Simulation summary

According to r2SCAN+U, inverse spinel NiAl₂O₄ [Imma] has a mass density of 4.43 g/cm^3 and an E_hull (compound itself excluded from the hull) of 61 meV per atom. Measurements on NiAl2O4 (spinel, Fd-3m) find a density of 4.5 g/cm³ (X-ray density). According to r2SCAN+rVV10, chalcopyrite LiInS2 [I-42d] has a mass density of 3.44 g/cm^3 and a cohesive energy of 3.73 eV per atom. Measurements on LiInS2 (Pna21) find a density of 3.44 g/cm³ (single crystal, annealed, rose-coloured). According to r²SCAN, TiPd [P4/nmm] (spin-restricted) has a mass density of 8.16 g/cm^3, a cohesive energy of 4.92 eV per atom and a density of states at the Fermi energy of 0.748 per eV per atom. At the r2SCAN+rVV10 level, C₂H₉P₂O₆N [P-1] shows a mass density of 1.96 g/cm^3, an E_hull (compound itself excluded from the hull) of 76 meV per atom and a cohesive energy of 4.34 eV per atom. At the r²SCAN level, UPt3 [P63/mmc] shows a mass density of 19.17 g/cm^3, an E_hull (compound itself excluded from the hull) of -67 meV per atom, a cohesive energy of 6.51 eV per atom and a density of states at the Fermi energy of 1.11 per eV per atom. In experiments on UPt3 (P63/mmc), the density is 19.4 g/cm³ (hexagonal). According to r2SCAN+U+rVV10, orthorhombic CuGeO₃ [Pmma] has a mass density of 5.26 g/cm^3 and an E_hull (compound itself excluded from the hull) of 43 meV per atom. As measured, it has a density of 5.11 g/cm³. At the r²SCAN level, 1T-CrSe₂ shows a mass density of 5.57 g/cm^3, a cohesive energy of 3.49 eV per atom and a density of states at the Fermi energy of 0.509 per eV per atom. At the r²SCAN level, ZnTi₃N₂ [P6₃/mmc] shows a mass density of 5.53 g/cm^3, an E_hull (compound itself excluded from the hull) of 43 meV per atom, a cohesive energy of 5.59 eV per atom and a density of states at the Fermi energy of 0.38 per eV per atom. At the r²SCAN level, Ni2CrS4 [Imma] shows a mass density of 4.43 g/cm^3, an E_hull (compound itself excluded from the hull) of 20 meV per atom, a cohesive energy of 4.19 eV per atom and a density of states at the Fermi energy of 0.36 per eV per atom. At the r²SCAN level, Ba₄AsS₂ [Cmcm] (spin-restricted) shows a mass density of 4.45 g/cm^3, a cohesive energy of 4.21 eV per atom and a density of states at the Fermi energy of 0.836 per eV per atom. At the r2SCAN+U level, PbTi₂O₅ [Pmmn] shows a mass density of 5.79 g/cm^3 and an E_hull (compound itself excluded from the hull) of 45 meV per atom. According to r2SCAN+U, K2CoPt2S4 [C2/m] has a mass density of 5.13 g/cm^3. According to r²SCAN, chalcopyrite CuGaS₂ has a mass density of 4.40 g/cm^3 and an E_hull (compound itself excluded from the hull) of -68 meV per atom. In the lab, it shows a density of 4.38 g/cm³ (chalcopyrite, 298 K). At the r²SCAN level, ScTiP [P4/nmm] (spin-restricted) shows a mass density of 4.12 g/cm^3, a cohesive energy of 5.27 eV per atom and a density of states at the Fermi energy of 0.988 per eV per atom. According to r²SCAN, Fe₃NiSi [R-3m] has a mass density of 7.53 g/cm^3, an E_hull (compound itself excluded from the hull) of 22 meV per atom, a cohesive energy of 4.90 eV per atom and a density of states at the Fermi energy of 0.54 per eV per atom. According to r²SCAN, CaYNi [Cmcm] has a mass density of 3.82 g/cm^3, an E_hull (compound itself excluded from the hull) of 23 meV per atom, a cohesive energy of 3.84 eV per atom and a density of states at the Fermi energy of 0.71 per eV per atom. At the r²SCAN level, Ti4ZnGa5 [P4/m] shows a mass density of 6.56 g/cm^3, an E_hull (compound itself excluded from the hull) of 12 meV per atom, a cohesive energy of 3.92 eV per atom and a density of states at the Fermi energy of 0.48 per eV per atom. According to r²SCAN, Cu₂GeTe₂Se [Imm2] has a mass density of 5.86 g/cm^3, an E_hull (compound itself excluded from the hull) of 30 meV per atom and a density of states at the Fermi energy of 0.21 per eV per atom. At the r²SCAN level, CdGaSbS [Pmm2] shows a mass density of 5.10 g/cm^3, a cohesive energy of 2.71 eV per atom and a density of states at the Fermi energy of 0.157 per eV per atom. According to r2SCAN+rVV10, S [R-3] has a mass density of 2.30 g/cm^3, an E_hull (compound itself excluded from the hull) of 40 meV per atom and a cohesive energy of 3.04 eV per atom. In the lab, it shows a density of 2.14 g/cm³ (epsilon rhombohedral (S6 rings)). In the lab, S (Fddd) shows a cohesive energy of 2.86 eV per atom (0 K). According to r²SCAN, L12 Cu3Au [Pm-3m] has a mass density of 12.36 g/cm^3, an E_hull (compound itself excluded from the hull) of -10 meV per atom, a cohesive energy of 3.82 eV per atom and a density of states at the Fermi energy of 0.26 per eV per atom. At the r2SCAN+rVV10 level, Ba₃Y₄O₉ [R32] shows a mass density of 5.60 g/cm^3, an E_hull (compound itself excluded from the hull) of 31 meV per atom and a cohesive energy of 6.62 eV per atom. According to r²SCAN, GaRuO₄ [P2/c] has a mass density of 6.39 g/cm^3, an E_hull (compound itself excluded from the hull) of 20 meV per atom and a cohesive energy of 4.87 eV per atom. At the r2SCAN+rVV10 level, tetragonal LaBiOS₂ shows a mass density of 6.26 g/cm^3, an E_hull (compound itself excluded from the hull) of -5 meV per atom and a cohesive energy of 5.14 eV per atom.